- CsSnIBr2 (space group P4/mmm): r2SCAN+rVV10 density of states at the Fermi level with spin-orbit coupling 0.001 per eV per atom
- GdSn<sub>2</sub> (space group Cmcm, #63): r²SCAN density of states at the Fermi level with spin-orbit coupling 0.39 per eV per atom
- Y3Pt9GaB2 (space group P-3m1): r²SCAN density of states at the Fermi level with spin-orbit coupling 0.14 per eV per atom
- Pd2RhSn (space group P4/mmm): r²SCAN density of states at the Fermi level with spin-orbit coupling 0.99 per eV per atom